First-principles data

At the r²SCAN level, LiMnIO6 (space group R-3) shows a largest atomic moment of 2.45 μB, a magnetisation of 0.00 T and a lead of parallel spins over the best other order of -5 meV per magnetic atom.
According to r²SCAN, RbCoO$_{2}$ (space group Cmce) has a largest atomic moment of 2.59 μB, a magnetisation of 0.00 T and a lead of parallel spins over the best other order of -190 meV per magnetic atom.
At the r²SCAN+U level, MgCoO$_{3}$ (space group P-1) shows a largest atomic moment of 0.93 μB, a magnetisation of 0.00 T and a lead of parallel spins over the best other order of -8 meV per magnetic atom.
At the r²SCAN+U level, NaFe$_{3}$Ge$_{2}$O$_{8}$ (space group Pmna) shows a largest atomic moment of 4.02 μB, a magnetisation of 0.00 T and a lead of parallel spins over the best other order of -5 meV per magnetic atom.